Relaxed structures from a DFT study of Ta on Si's site at the Frank partial of interstitial type in Si (Fd-3m)

They can include metastable forms and reference structures, such as a clean host or a free molecule. Learned potentials proposed many of the starting structures, and made any amorphous part.

The defect in the dipole's cell (Si623Ta, charge +1), relaxed in r2SCAN:
624
Lattice="20.0514 -20.3168 -0.0005 20.2121 20.3168 -0.0013 0 0 15.3992" pbc="T T T"
Si 25.357 -12.397 0.019
Si 18.655 -9.755 0.022
Si 14.128 -9.155 0.012
Si 20.905 -9.006 0.039
Si 14.14 -6.764 0.047
Si 30.045 6.523 0.041
Si 25.572 6.782 0.045
Si 18.799 9.022 0.037
Si 25.587 9.177 0.006
Si 21.047 9.772 0.018
Si 14.335 12.397 0.014
Si 25.374 -10.053 0.054
Si 27.659 -9.528 0.095
Si 27.657 -7.146 0.104
Si 20.932 -6.653 0.076
Si 29.922 -6.574 0.108
Si 23.214 -5.966 0.091
Si 16.376 -5.893 0.069
Si 29.95 -4.18 0.122
Si 23.261 -3.585 0.128
Si 16.388 -3.514 0.117
Si 25.558 -2.88 0.145
Si 11.8 -2.81 0.123
Si 18.669 -2.735 0.123
Si 21.049 2.751 0.123
Si 23.33 3.531 0.114
Si 16.456 3.603 0.136
Si 23.336 5.911 0.067
Si 16.498 5.978 0.096
Si 9.777 6.556 0.127
Si 18.777 6.67 0.076
Si 12.042 7.137 0.113
Si 12.04 9.519 0.092
Si 14.323 10.053 0.053
Si 18.721 -0.364 0.186
Si 21.001 0.379 0.183
Si 27.956 2.827 0.152
Si 14.168 2.893 0.164
Si 9.756 4.16 0.175
Si 25.543 -0.447 0.253
Si 27.855 0.253 0.315
Si 14.175 0.473 0.277
Si 11.912 -0.295 0.428
Ta 30.403 1.558 1.249
Si 8.288 -1.337 1.474
Si 6 -1.137 1.6
Si 33.613 -0.974 1.628
Si 33.016 1.274 1.583
Si 35.731 -1.865 1.739
Si 5.934 1.124 1.657
Si 3.821 1.954 1.741
Si 37.762 1.976 1.737
Si 22.072 18.349 1.734
Si 19.704 -19.146 1.755
Si 17.561 -15.999 1.843
Si 6.383 -4.769 1.843
Si 8.5 -3.632 1.843
Si 22.122 16.007 1.836
Si 19.924 19.161 1.752
Si 24.114 -16.065 1.872
Si 19.755 -15.202 1.859
Si 26.441 -13.256 1.943
Si 13.125 -13.115 1.896
Si 19.757 -12.869 1.903
Si 15.305 -12.188 1.903
Si 21.993 -12.14 1.921
Si 15.295 -9.841 1.936
Si 10.816 -9.566 1.903
Si 10.859 -7.186 1.894
Si 33.32 -4.742 1.893
Si 35.591 -4.189 1.86
Si 6.359 4.735 1.899
Si 33.453 4.906 1.865
Si 28.842 7.209 1.921
Si 22.198 9.032 1.946
Si 28.897 9.595 1.9
Si 24.426 9.887 1.927
Si 17.702 12.158 1.915
Si 24.432 12.245 1.889
Si 19.936 12.887 1.897
Si 26.615 13.221 1.871
Si 13.251 13.251 1.942
Si 19.926 15.22 1.853
Si 28.741 -10.446 2.023
Si 22.02 -9.802 1.96
Si 24.299 -9.173 1.98
Si 17.52 -8.999 1.951
Si 31.001 -7.501 2.022
Si 24.328 -6.803 2.012
Si 17.531 -6.642 1.99
Si 26.615 -6.182 2.031
Si 12.982 -6.025 1.976
Si 19.794 -5.873 2.004
Si 12.97 -3.59 2.038
Si 19.825 -3.511 2.043
Si 15.232 -2.733 2.049
Si 24.483 2.75 2.048
Si 19.892 3.531 2.044
Si 26.744 3.608 2.046
Si 31.452 3.697 1.982
Si 19.921 5.894 2.004
Si 26.724 6.046 1.976
Si 13.109 6.204 2.042
Si 22.184 6.669 1.987
Si 15.39 6.824 2.017
Si 8.694 7.491 2.038
Si 15.411 9.187 1.98
Si 17.684 9.821 1.958
Si 10.956 10.436 2.02
Si 26.672 -3.759 2.06
Si 28.971 -3.122 2.072
Si 22.116 -2.784 2.056
Si 22.151 -0.409 2.11
Si 17.578 0.423 2.118
Si 17.602 2.799 2.063
Si 10.791 3.154 2.135
Si 13.072 3.797 2.08
Si 15.308 -0.339 2.174
Si 24.426 0.356 2.165
Si 28.945 -0.631 2.313
Si 10.87 0.717 2.428
Si 8.814 -0.067 3.336
Si 31.023 0.306 3.336
Si 34.459 1.922 3.412
Si 5.022 -1.929 3.547
Si 32.505 -1.559 3.582
Si 2.865 -1.16 3.649
Si 36.802 -1.119 3.647
Si 36.66 1.192 3.604
Si 7.135 1.594 3.578
Si 20.727 -18.343 3.68
Si 2.816 1.153 3.665
Si 18.891 18.366 3.67
Si 20.829 -16.001 3.779
Si 23.046 -15.263 3.799
Si 16.485 -15.23 3.784
Si 16.44 -12.904 3.823
Si 23.08 -12.949 3.842
Si 18.651 -12.096 3.834
Si 11.96 -10.209 3.834
Si 9.708 -6.536 3.81
Si 5.177 -4.218 3.758
Si 9.725 -4.145 3.792
Si 32.254 -3.86 3.814
Si 7.441 3.877 3.82
Si 30.003 4.18 3.804
Si 34.54 4.207 3.792
Si 30.002 6.578 3.829
Si 32.134 7.746 3.82
Si 27.746 10.248 3.826
Si 21.049 12.113 3.824
Si 27.788 12.614 3.801
Si 23.262 12.919 3.81
Si 16.608 12.974 3.829
Si 23.22 15.241 3.767
Si 16.625 15.295 3.776
Si 18.844 16.022 3.769
Si 25.36 -12.392 3.868
Si 25.378 -10.047 3.903
Si 18.658 -9.753 3.872
Si 27.663 -9.518 3.943
Si 14.126 -9.15 3.863
Si 20.907 -9.005 3.889
Si 14.139 -6.76 3.899
Si 20.933 -6.653 3.924
Si 23.215 -5.965 3.94
Si 16.376 -5.891 3.918
Si 23.334 5.914 3.917
Si 16.498 5.978 3.945
Si 18.777 6.67 3.925
Si 25.568 6.787 3.898
Si 18.8 9.022 3.885
Si 25.585 9.18 3.856
Si 12.04 9.52 3.943
Si 21.048 9.771 3.867
Si 14.324 10.051 3.904
Si 14.336 12.394 3.865
Si 27.662 -7.132 3.955
Si 29.925 -6.551 3.954
Si 29.944 -4.144 3.99
Si 23.263 -3.589 3.974
Si 16.389 -3.512 3.966
Si 25.556 -2.884 3.995
Si 11.799 -2.809 3.972
Si 18.67 -2.734 3.972
Si 18.723 -0.364 4.033
Si 21.004 0.38 4.027
Si 21.047 2.751 3.972
Si 27.933 2.834 3.964
Si 14.168 2.893 4.013
Si 23.326 3.534 3.965
Si 16.456 3.603 3.985
Si 9.755 4.159 4.025
Si 9.777 6.556 3.978
Si 12.042 7.138 3.963
Si 25.582 -0.467 4.099
Si 14.175 0.473 4.127
Si 27.864 0.32 4.213
Si 11.911 -0.294 4.278
Si 8.288 -1.337 5.324
Si 6 -1.139 5.449
Si 33.706 1.183 5.446
Si 31.421 1.412 5.421
Si 33.718 -1.083 5.508
Si 5.931 1.123 5.508
Si 37.725 1.982 5.547
Si 19.676 -19.142 5.582
Si 35.823 -1.937 5.576
Si 3.818 1.954 5.591
Si 22.062 18.351 5.578
Si 19.91 19.163 5.591
Si 24.114 -16.065 5.721
Si 17.568 -15.996 5.7
Si 19.761 -15.204 5.712
Si 13.096 -13.184 5.736
Si 15.277 -12.215 5.749
Si 10.858 -7.183 5.747
Si 6.383 -4.768 5.693
Si 33.335 -4.728 5.74
Si 35.625 -4.238 5.713
Si 8.5 -3.632 5.694
Si 31.212 3.699 5.732
Si 6.359 4.736 5.748
Si 33.33 4.812 5.705
Si 24.432 12.245 5.739
Si 19.937 12.886 5.744
Si 26.615 13.222 5.722
Si 19.926 15.219 5.697
Si 22.121 16.009 5.684
Si 26.441 -13.254 5.792
Si 19.758 -12.872 5.754
Si 21.992 -12.144 5.771
Si 15.283 -9.86 5.783
Si 22.016 -9.808 5.81
Si 10.813 -9.559 5.757
Si 24.291 -9.182 5.83
Si 17.512 -9.009 5.8
Si 17.527 -6.648 5.838
Si 12.981 -6.023 5.827
Si 26.73 6.051 5.825
Si 22.183 6.67 5.838
Si 28.848 7.219 5.764
Si 22.198 9.032 5.796
Si 15.413 9.187 5.83
Si 28.896 9.6 5.752
Si 17.685 9.824 5.804
Si 24.427 9.887 5.778
Si 17.702 12.163 5.758
Si 13.252 13.26 5.784
Si 28.742 -10.442 5.872
Si 31.002 -7.491 5.869
Si 24.314 -6.818 5.863
Si 26.594 -6.202 5.884
Si 19.791 -5.876 5.853
Si 26.634 -3.794 5.915
Si 12.969 -3.588 5.888
Si 19.825 -3.513 5.891
Si 22.116 -2.784 5.902
Si 15.232 -2.733 5.898
Si 24.488 2.75 5.891
Si 17.602 2.798 5.912
Si 19.892 3.53 5.893
Si 26.748 3.615 5.883
Si 13.072 3.796 5.929
Si 19.921 5.894 5.853
Si 13.11 6.203 5.891
Si 15.391 6.823 5.867
Si 8.694 7.494 5.886
Si 10.956 10.443 5.867
Si 28.91 -3.147 5.953
Si 22.153 -0.407 5.952
Si 15.308 -0.338 6.023
Si 17.578 0.423 5.965
Si 24.43 0.353 5.995
Si 10.791 3.153 5.985
Si 28.838 -0.707 6.24
Si 10.868 0.716 6.28
Si 8.809 -0.066 7.189
Si 30.86 0.07 7.207
Si 5.019 -1.931 7.395
Si 32.537 -1.583 7.431
Si 7.127 1.594 7.431
Si 34.651 1.956 7.414
Si 20.703 -18.345 7.521
Si 2.862 -1.16 7.493
Si 36.82 -1.138 7.507
Si 2.799 1.154 7.509
Si 36.797 1.175 7.505
Si 18.908 18.356 7.524
Si 20.829 -16.005 7.631
Si 16.473 -15.218 7.625
Si 5.178 -4.221 7.61
Si 9.724 -4.144 7.644
Si 34.518 4.244 7.623
Si 23.221 15.24 7.615
Si 16.642 15.274 7.641
Si 18.856 16.013 7.622
Si 23.046 -15.268 7.651
Si 23.078 -12.954 7.693
Si 16.438 -12.898 7.669
Si 25.357 -12.397 7.718
Si 18.65 -12.094 7.682
Si 11.961 -10.221 7.68
Si 18.655 -9.754 7.721
Si 14.123 -9.156 7.711
Si 20.903 -9.008 7.738
Si 14.138 -6.765 7.747
Si 9.708 -6.534 7.662
Si 32.251 -3.872 7.658
Si 7.44 3.876 7.67
Si 29.961 4.191 7.662
Si 29.994 6.575 7.682
Si 25.57 6.787 7.748
Si 32.13 7.733 7.662
Si 18.801 9.022 7.733
Si 25.585 9.18 7.708
Si 21.051 9.771 7.718
Si 27.745 10.249 7.68
Si 21.051 12.112 7.673
Si 14.337 12.398 7.71
Si 27.787 12.614 7.654
Si 23.264 12.917 7.661
Si 16.614 12.96 7.684
Si 25.374 -10.053 7.753
Si 27.659 -9.526 7.793
Si 27.657 -7.144 7.804
Si 20.927 -6.657 7.774
Si 29.92 -6.563 7.809
Si 23.206 -5.971 7.791
Si 16.374 -5.894 7.767
Si 29.941 -4.166 7.842
Si 23.249 -3.595 7.826
Si 16.388 -3.514 7.815
Si 25.535 -2.889 7.848
Si 11.799 -2.809 7.823
Si 18.668 -2.736 7.82
Si 21.048 2.751 7.821
Si 27.906 2.828 7.818
Si 23.328 3.531 7.811
Si 16.459 3.601 7.835
Si 23.337 5.912 7.766
Si 16.501 5.977 7.795
Si 9.776 6.556 7.826
Si 18.78 6.67 7.775
Si 12.041 7.137 7.811
Si 12.039 9.519 7.788
Si 14.323 10.053 7.75
Si 18.722 -0.364 7.88
Si 21.001 0.379 7.872
Si 14.169 2.893 7.864
Si 9.754 4.159 7.874
Si 25.528 -0.466 7.957
Si 14.176 0.473 7.976
Si 11.911 -0.295 8.127
Si 27.784 0.306 8.085
Si 8.28 -1.338 9.175
Si 31.372 1.356 9.177
Si 5.991 -1.138 9.3
Si 33.656 1.152 9.305
Si 35.836 -1.945 9.438
Si 33.728 -1.11 9.362
Si 5.914 1.123 9.358
Si 3.796 1.95 9.444
Si 22.074 18.348 9.429
Si 19.926 19.159 9.445
Si 19.718 -19.147 9.462
Si 17.559 -15.992 9.544
Si 6.383 -4.774 9.548
Si 8.498 -3.633 9.545
Si 37.783 1.983 9.452
Si 31.2 3.653 9.546
Si 22.127 16.007 9.535
Si 24.112 -16.07 9.572
Si 19.755 -15.204 9.56
Si 26.438 -13.259 9.642
Si 13.088 -13.199 9.581
Si 19.755 -12.873 9.603
Si 15.27 -12.224 9.597
Si 21.989 -12.147 9.621
Si 15.278 -9.867 9.632
Si 10.814 -9.569 9.604
Si 17.506 -9.015 9.649
Si 10.859 -7.189 9.596
Si 33.331 -4.736 9.585
Si 35.623 -4.246 9.562
Si 6.357 4.732 9.598
Si 33.312 4.792 9.553
Si 28.844 7.216 9.616
Si 22.201 9.031 9.648
Si 28.894 9.594 9.607
Si 24.431 9.884 9.633
Si 17.706 12.153 9.612
Si 24.433 12.243 9.593
Si 19.939 12.883 9.595
Si 26.619 13.213 9.58
Si 13.252 13.253 9.633
Si 19.934 15.214 9.55
Si 28.74 -10.449 9.721
Si 22.011 -9.812 9.659
Si 24.286 -9.188 9.68
Si 31.003 -7.508 9.715
Si 24.307 -6.825 9.711
Si 17.522 -6.653 9.688
Si 26.587 -6.213 9.732
Si 12.981 -6.027 9.676
Si 19.784 -5.881 9.703
Si 12.97 -3.591 9.738
Si 19.816 -3.518 9.741
Si 15.233 -2.734 9.748
Si 24.477 2.745 9.745
Si 19.897 3.531 9.746
Si 26.735 3.605 9.734
Si 19.924 5.896 9.705
Si 26.728 6.044 9.677
Si 13.109 6.203 9.74
Si 22.189 6.669 9.69
Si 15.391 6.821 9.715
Si 8.692 7.488 9.736
Si 15.413 9.184 9.676
Si 17.687 9.817 9.656
Si 10.956 10.432 9.716
Si 26.623 -3.807 9.76
Si 28.901 -3.171 9.797
Si 22.103 -2.79 9.753
Si 22.127 -0.413 9.808
Si 17.581 0.423 9.816
Si 17.606 2.799 9.764
Si 10.791 3.153 9.834
Si 13.071 3.797 9.778
Si 15.31 -0.339 9.872
Si 24.389 0.348 9.852
Si 28.82 -0.733 10.065
Si 10.869 0.716 10.128
Si 8.81 -0.065 11.034
Si 30.844 0.066 11.019
Si 5.014 -1.927 11.249
Si 32.525 -1.591 11.276
Si 7.128 1.594 11.272
Si 34.597 1.935 11.273
Si 20.706 -18.347 11.407
Si 2.856 -1.16 11.353
Si 36.843 -1.142 11.357
Si 2.8 1.153 11.379
Si 36.76 1.17 11.365
Si 18.925 18.354 11.378
Si 20.825 -16.006 11.48
Si 23.043 -15.27 11.499
Si 16.466 -15.226 11.474
Si 23.075 -12.956 11.542
Si 16.431 -12.904 11.517
Si 18.645 -12.099 11.531
Si 11.962 -10.228 11.529
Si 9.709 -6.539 11.512
Si 5.175 -4.217 11.461
Si 9.725 -4.147 11.493
Si 32.247 -3.881 11.506
Si 7.44 3.876 11.519
Si 29.976 4.155 11.494
Si 34.51 4.23 11.467
Si 30.007 6.546 11.522
Si 32.131 7.724 11.51
Si 27.757 10.227 11.545
Si 21.049 12.112 11.526
Si 27.793 12.6 11.514
Si 23.261 12.92 11.512
Si 16.616 12.955 11.534
Si 23.219 15.242 11.469
Si 16.644 15.269 11.487
Si 18.857 16.011 11.47
Si 25.355 -12.4 11.568
Si 25.371 -10.058 11.602
Si 18.651 -9.759 11.57
Si 27.656 -9.533 11.642
Si 14.122 -9.159 11.561
Si 20.899 -9.013 11.587
Si 14.139 -6.767 11.597
Si 20.922 -6.662 11.624
Si 23.2 -5.979 11.64
Si 16.374 -5.895 11.618
Si 23.342 5.912 11.622
Si 16.499 5.979 11.645
Si 18.778 6.671 11.626
Si 25.582 6.777 11.606
Si 18.799 9.023 11.588
Si 25.591 9.172 11.564
Si 12.04 9.516 11.64
Si 21.048 9.771 11.568
Si 14.325 10.044 11.597
Si 14.341 12.385 11.554
Si 27.652 -7.152 11.652
Si 29.919 -6.586 11.651
Si 29.938 -4.198 11.675
Si 23.241 -3.603 11.674
Si 16.387 -3.515 11.667
Si 25.525 -2.904 11.693
Si 11.8 -2.811 11.672
Si 18.667 -2.736 11.673
Si 18.718 -0.364 11.735
Si 20.995 0.379 11.73
Si 21.052 2.751 11.677
Si 27.917 2.8 11.654
Si 14.169 2.893 11.713
Si 23.336 3.532 11.67
Si 16.457 3.603 11.685
Si 9.754 4.157 11.724
Si 9.775 6.554 11.676
Si 12.041 7.135 11.662
Si 25.509 -0.482 11.795
Si 14.177 0.473 11.825
Si 27.762 0.273 11.904
Si 11.912 -0.295 11.976
Si 8.287 -1.336 13.022
Si 31.323 1.298 13.04
Si 5.998 -1.137 13.149
Si 33.748 -1.121 13.19
Si 5.934 1.124 13.208
Si 33.62 1.143 13.192
Si 19.665 -19.145 13.33
Si 35.852 -1.949 13.278
Si 3.822 1.953 13.294
Si 37.709 1.976 13.331
Si 22.061 18.352 13.29
Si 19.909 19.161 13.312
Si 24.113 -16.066 13.422
Si 17.557 -15.998 13.391
Si 19.753 -15.209 13.408
Si 13.088 -13.208 13.43
Si 15.269 -12.227 13.447
Si 10.86 -7.191 13.446
Si 6.383 -4.767 13.394
Si 33.341 -4.76 13.418
Si 35.627 -4.248 13.406
Si 8.5 -3.631 13.393
Si 31.211 3.616 13.387
Si 6.358 4.735 13.448
Si 33.318 4.78 13.404
Si 24.431 12.245 13.44
Si 19.936 12.886 13.448
Si 26.614 13.223 13.423
Si 19.926 15.218 13.405
Si 22.12 16.01 13.388
Si 26.44 -13.257 13.492
Si 19.751 -12.877 13.452
Si 21.985 -12.152 13.47
Si 15.278 -9.869 13.482
Si 22.007 -9.817 13.509
Si 10.817 -9.573 13.453
Si 24.281 -9.196 13.53
Si 17.508 -9.015 13.5
Si 17.524 -6.653 13.539
Si 12.982 -6.027 13.525
Si 26.747 6.027 13.538
Si 22.184 6.669 13.538
Si 28.887 7.153 13.489
Si 22.198 9.032 13.497
Si 15.411 9.188 13.529
Si 28.915 9.556 13.475
Si 17.684 9.824 13.51
Si 24.426 9.887 13.479
Si 17.7 12.162 13.47
Si 13.257 13.237 13.475
Si 28.741 -10.448 13.572
Si 31.005 -7.507 13.568
Si 24.299 -6.836 13.561
Si 26.575 -6.231 13.582
Si 19.788 -5.88 13.554
Si 26.603 -3.834 13.605
Si 12.969 -3.591 13.587
Si 19.821 -3.516 13.594
Si 28.877 -3.234 13.617
Si 22.111 -2.787 13.606
Si 15.232 -2.734 13.598
Si 24.498 2.745 13.604
Si 17.602 2.798 13.613
Si 19.892 3.53 13.595
Si 26.778 3.586 13.579
Si 13.072 3.797 13.629
Si 19.921 5.894 13.554
Si 13.11 6.204 13.591
Si 15.39 6.824 13.566
Si 8.693 7.49 13.586
Si 10.956 10.433 13.568
Si 22.136 -0.412 13.662
Si 15.308 -0.339 13.724
Si 17.577 0.423 13.669
Si 24.406 0.353 13.701
Si 10.792 3.153 13.684
Si 28.81 -0.822 13.823
Si 10.872 0.716 13.977
Si 30.816 -0.138 14.825
Si 8.815 -0.067 14.885
Si 5.022 -1.928 15.097
Si 32.56 -1.665 15.086
Si 7.138 1.595 15.126
Si 20.724 -18.344 15.236
Si 2.866 -1.159 15.2
Si 36.802 -1.135 15.224
Si 2.814 1.153 15.216
Si 34.453 1.902 15.217
Si 18.893 18.361 15.243
Si 20.827 -16.003 15.33
Si 23.044 -15.266 15.349
Si 16.475 -15.231 15.321
Si 5.176 -4.217 15.309
Si 9.725 -4.146 15.341
Si 32.265 -3.931 15.34
Si 36.659 1.173 15.251
Si 34.525 4.212 15.309
Si 23.219 15.242 15.317
Si 18.846 16.018 15.325
Si 23.077 -12.952 15.392
Si 16.433 -12.905 15.366
Si 18.647 -12.098 15.381
Si 11.964 -10.219 15.38
Si 9.708 -6.537 15.358
Si 7.442 3.878 15.369
Si 30.07 4.086 15.392
Si 32.151 7.732 15.366
Si 27.747 10.244 15.376
Si 21.048 12.113 15.376
Si 27.788 12.611 15.35
Si 23.261 12.92 15.36
Si 16.608 12.974 15.394
Si 16.626 15.293 15.353
